Simulation summary

With binary-encounter-Bethe (BEB) theory on Hartree-Fock orbitals with an ωB97M-V threshold, we obtain for gaseous HfCl4(NMe3) (name: tetrachloro(trimethylamine)hafnium) (remark: not checked against measurements) a kiz (Maxwellian, Te = 2 eV) of 3.2e-16 m³/s. Calculations on gaseous PH2(OMe) (name: methoxyphosphine) with binary-encounter-Bethe (BEB) theory on G0W0 levels//ωB97X-D3(BJ) (remark: not checked against measurements) yield a kiz (Maxwellian, Te = 2 eV) of 2.1e-16 m³/s, a kiz (Maxwellian, Te = 3 eV) of 1.7e-15 m³/s, a kiz (Maxwellian, Te = 5 eV) of 1.2e-14 m³/s and a kiz (Maxwellian, Te = 10 eV) of 6.1e-14 m³/s. Calculations on gaseous Cr(CO)5(OH2) (name: aquapentacarbonylchromium) with binary-encounter-Bethe (BEB) theory on G0W0 levels//ωB97X-D3(BJ) (remark: not checked against measurements) yield a kiz (Maxwellian, Te = 2 eV) of 8.8e-16 m³/s, a kiz (Maxwellian, Te = 3 eV) of 4.9e-15 m³/s, a kiz (Maxwellian, Te = 5 eV) of 2.7e-14 m³/s and a kiz (Maxwellian, Te = 10 eV) of 1.4e-13 m³/s. Calculations on gaseous SiH2(OiPr) (name: dihydrido(isopropoxo)silicon) with binary-encounter-Bethe (BEB) theory on G0W0 levels//ωB97X-D3(BJ) (remark: not checked against measurements) yield a kiz (Maxwellian, Te = 2 eV) of 4e-16 m³/s, a kiz (Maxwellian, Te = 3 eV) of 3e-15 m³/s, a kiz (Maxwellian, Te = 5 eV) of 1.9e-14 m³/s and a kiz (Maxwellian, Te = 10 eV) of 9.9e-14 m³/s.